DFT results

## K4P2Se6·4H2O (Cmce)
DFT-r2SCAN results
nearest-neighbour H–O distance: 0.97 Å
nearest-neighbour P–Se distance: 2.19 Å
nearest-neighbour K–O distance: 2.75 Å

## CuPd3 (I4/mmm)
DFT-r2SCAN results
nearest-neighbour Pd–Cu distance: 2.70 Å
smallest palladium–palladium separation d_min: 2.70 Å

## Pd12Cu6Al (R-3)
DFT-r2SCAN results
nearest-neighbour Pd–Cu distance: 2.65 Å
smallest palladium–palladium separation d_min: 2.66 Å
nearest-neighbour Pd–Al distance: 2.71 Å

## ZrS2 (I4/m)
r2SCAN+rVV10 results
nearest-neighbour Zr–S distance: 2.53 Å

## Ag2LiRbTe2 (C2/m)
r2SCAN+rVV10 results
nearest-neighbour Li–Ag distance: 2.74 Å
nearest-neighbour Ag–Te distance: 2.76 Å
nearest-neighbour Li–Te distance: 2.80 Å
nearest-neighbour Rb–Te distance: 3.66 Å

## Ga2Ba3Ge4O14 (P321)
DFT-r2SCAN results
nearest-neighbour Ga–O distance: 1.76 Å
nearest-neighbour Ge–O distance: 1.77 Å
nearest-neighbour Ba–O distance: 2.67 Å

## GaAg3La4 (P4/mmm)
DFT-r2SCAN results
nearest-neighbour La–Ga distance: 3.25 Å
nearest-neighbour La–Ag distance: 3.27 Å

## InAgEu (Imm2)
DFT-r2SCAN results
nearest-neighbour Ag–In distance: 2.83 Å
nearest-neighbour Eu–Ag distance: 3.31 Å
nearest-neighbour Eu–In distance: 3.36 Å

## Pu2C2Cl (C2/c)
DFT-r2SCAN results
smallest carbon–carbon separation d_min: 1.37 Å
nearest-neighbour Pu–C distance: 2.28 Å
nearest-neighbour Pu–Cl distance: 3.04 Å

## V6Fe5Ni (Immm)
DFT-r2SCAN results
nearest-neighbour V–Fe distance: 2.51 Å
nearest-neighbour V–Ni distance: 2.55 Å

## Bi2ErK3Te6 (C2/m)
r2SCAN+rVV10 results
nearest-neighbour Er–Te distance: 3.08 Å
nearest-neighbour Bi–Te distance: 3.14 Å
nearest-neighbour K–Te distance: 3.48 Å

## InSc3B4 (Pmmm)
DFT-r2SCAN results
smallest boron–boron separation d_min: 1.79 Å
nearest-neighbour Sc–B distance: 2.50 Å
nearest-neighbour In–B distance: 2.81 Å

## Ni2SeS (P3m1)
DFT-r2SCAN results
nearest-neighbour Ni–S distance: 2.16 Å
nearest-neighbour Ni–Se distance: 2.32 Å

## RhCd2F8 (C2/m)
DFT-r2SCAN results
nearest-neighbour Rh–F distance: 1.87 Å
nearest-neighbour Cd–F distance: 2.20 Å

## NiFe3Zr2 (P63/mmc)
DFT-r2SCAN results
smallest iron–iron separation d_min: 2.44 Å
nearest-neighbour Fe–Ni distance: 2.52 Å
nearest-neighbour Zr–Ni distance: 2.90 Å

## IrMg2Ge (P63/mmc)
DFT-r2SCAN results
nearest-neighbour Ir–Ge distance: 2.47 Å
smallest magnesium–magnesium separation d_min: 2.85 Å

## Ti4CaTe8 (R-3m)
r2SCAN+rVV10 results
nearest-neighbour Ti–Te distance: 2.75 Å
nearest-neighbour Ca–Te distance: 3.06 Å

## Ga4Ta3Hf2 (P21/c)
DFT-r2SCAN results
smallest gallium–gallium separation d_min: 2.50 Å
nearest-neighbour Ta–Ga distance: 2.58 Å
nearest-neighbour Hf–Ga distance: 2.73 Å

## L10 PtV
DFT-r2SCAN results
smallest platinum–platinum separation d_min: 2.71 Å
smallest vanadium–vanadium separation d_min: 2.71 Å

## CoTeSe2 (P21/m)
r2SCAN+rVV10 results
nearest-neighbour Co–Se distance: 2.35 Å
smallest tellurium–tellurium separation d_min: 2.77 Å

## Sc2I2Cl (C2/m)
r2SCAN+rVV10 results
nearest-neighbour Sc–Cl distance: 2.48 Å
nearest-neighbour Sc–I distance: 2.85 Å

## AlFe2 (C2/m)
DFT-r2SCAN results
smallest iron–iron separation d_min: 2.47 Å
nearest-neighbour Fe–Al distance: 2.55 Å

## Ni2NbTeSe2 (P21/m)
r2SCAN+rVV10 results
nearest-neighbour Ni–Se distance: 2.36 Å
nearest-neighbour Ni–Te distance: 2.50 Å
nearest-neighbour Ni–Nb distance: 2.58 Å

## K5BrCl4 (R-3m)
r2SCAN+rVV10 results
nearest-neighbour K–Cl distance: 3.13 Å
nearest-neighbour K–Br distance: 3.23 Å

## BiAu2SrSb (P21/m)
r2SCAN+rVV10 results
nearest-neighbour Au–Sb distance: 2.64 Å
nearest-neighbour Au–Bi distance: 2.94 Å
nearest-neighbour Sr–Au distance: 3.22 Å

## Ga6Mg23 (Fm-3m)
DFT-r2SCAN results
nearest-neighbour Mg–Ga distance: 2.70 Å
smallest magnesium–magnesium separation d_min: 2.98 Å

## BaFeN3 (Cmcm)
DFT-r2SCAN results
smallest nitrogen–nitrogen separation d_min: 1.23 Å
nearest-neighbour Fe–N distance: 1.81 Å
nearest-neighbour Ba–N distance: 2.92 Å

## In8ZnMg2 (P4/mmm)
DFT-r2SCAN results
nearest-neighbour Zn–In distance: 2.88 Å
nearest-neighbour Mg–In distance: 3.20 Å
smallest indium–indium separation d_min: 3.21 Å

## OsNiLa (Imma)
DFT-r2SCAN results
smallest osmium–osmium separation d_min: 2.52 Å
nearest-neighbour Ni–Os distance: 2.69 Å
nearest-neighbour La–Ni distance: 3.01 Å

## C2H2K2N8O5 (Pnna)
r2SCAN+rVV10 results
nearest-neighbour O–H distance: 0.98 Å
nearest-neighbour O–N distance: 1.25 Å
smallest nitrogen–nitrogen separation d_min: 1.28 Å
nearest-neighbour C–N distance: 1.34 Å
nearest-neighbour K–O distance: 2.70 Å

## Cd2CoO4 (P21/c)
r2SCAN+U results
nearest-neighbour Co–O distance: 1.86 Å
nearest-neighbour Cd–O distance: 2.28 Å

## Mn2CrV (Fm-3m)
DFT-r2SCAN results
nearest-neighbour Cr–Mn distance: 2.62 Å
nearest-neighbour V–Mn distance: 2.62 Å